Calculated properties

When Rh(CH₂CHCH₂)(CO)₂ + O₂ + CH₃OH thermal ALD of Rh on an Rh(111) substrate, reactants dosed in the order listed (doses: 10 Pa for 2 s then 100 Pa for 10 s then 100 Pa for 10 s, with 5 s purges) is calculated with a mean-field microkinetic model on optB88-vdW//rev-vdW-DF2 (worse than guessing on published processes) (remark: this model missed its lab check; the model has no sink for the precursor's carbon, so any that stays limits growth; unlimited, CVD-like growth from an endless supply of gas, with solid C favoured), the net Rh growth per cycle (300 °C) is 73 atoms/nm² and the net Rh growth per cycle (400 °C) is 3100 atoms/nm².